[r2SCAN+U] Fe4O3F5 in Cmcm, at 300 K: phonon frequency below which 50% of the heat is carried = 88 1/cm, phonon frequency below which 90% of the heat is carried = 214 1/cm
[r²SCAN] Gd3Bi5O12 in I-43m: average frequency weighted by the Gd partial VDOS = 126 1/cm, average frequency weighted by the Bi partial VDOS = 118 1/cm, average frequency weighted by the O partial VDOS = 382 1/cm
[r2SCAN+SOC] TlAlF4 in I4/mcm, electrons: S (300 K, doping 1e+18 cm⁻³) = -547 μV/K, S (300 K, doping 1e+19 cm⁻³) = -350 μV/K, S (300 K, doping 1e+20 cm⁻³) = -167 μV/K, S (300 K, doping 1e+21 cm⁻³) = -54 μV/K
[r²SCAN] Ba2SiN2 in Cmce, 300 K: cubic anharmonicity of the forces at classical thermal amplitudes as a percentage of the harmonic term = 22, four-phonon share of heat-carrying phonon scattering in per cent = 12, percentage contribution of tunneling to thermal conductivity = 14
[HSE06+SOC] BaAu2SnS4 in I222, CB electrons: S (900 K, doping 1e+18 cm⁻³) = -533 μV/K, S (900 K, doping 1e+19 cm⁻³) = -338 μV/K, S (900 K, doping 1e+20 cm⁻³) = -164 μV/K, S (900 K, doping 1e+21 cm⁻³) = -75 μV/K
[r²SCAN] TiRu3O8 in Immm: root-mean-square displacement of Ti along one axis at 0 K = 0.043 Å, root-mean-square displacement of Ru along one axis at 0 K = 0.029 Å, root-mean-square displacement of O along one axis at 0 K = 0.052 Å
[r²SCAN] anosovite-type Ta3N5: slope of E_g(T) at T = 300 K = -0.10 meV/K, zero-point renormalization of the band gap = -156 meV, vibrational correction to the energy gap at 300 K including zero-point motion = -168 meV, temperature-induced bandgap shift from 0 K to 300 K = -12 meV, ⟨ε_∞⟩ = 9.40
[r2SCAN+U] AgCrF6 in P-1, at 300 K: median speed of heat-carrying phonons along the highest-κ direction = 2.2 km/s, median phonon scattering time for heat-carrying modes in the direction of best heat conduction = 5.8 ps
[r²SCAN] Zn2AlAsO6 in C2/c, 300 K: median MFP of heat-carrying phonons = 120 nm, v_median of heat-carrying phonons = 3.8 km/s, median lifetime of heat-carrying phonons = 23 ps
[r²SCAN] Cu2Te2O5Cl2 in P-4: root-mean-square displacement of Cu along one axis at 298 K = 0.111 Å, root-mean-square displacement of Te along one axis at 298 K = 0.103 Å, root-mean-square displacement of Cl along one axis at 298 K = 0.159 Å, root-mean-square displacement of O along one axis at 298 K = 0.121 Å
[r²SCAN] LaAlTeO6 in P-31c: largest ω_LO among the polar modes = 779 1/cm
[HSE06+SOC] WO3 in Cmcm, holes: S (900 K, doping 1e+18 cm⁻³) = 822 μV/K, S (900 K, doping 1e+19 cm⁻³) = 623 μV/K, S (900 K, doping 1e+20 cm⁻³) = 425 μV/K, S (900 K, doping 1e+21 cm⁻³) = 228 μV/K